First-principles data

* AgMgF3 (Imma, #74): r²SCAN volume 11.9 Å³/atom
* SrV3O7 (Pmmn): derived from the RPA on the spins' coupling (on r2SCAN+U's orbitals) lead of the best antiparallel order over parallel spins by the RPA 9.1 meV per magnetic atom
* CaPbSe2 (P4/mmm, #123): r2SCAN+rVV10 formation energy -1.49 eV/atom
* Th2NiSi2 (C2/m, #12): r²SCAN shear modulus 53 GPa, Young's modulus 138 GPa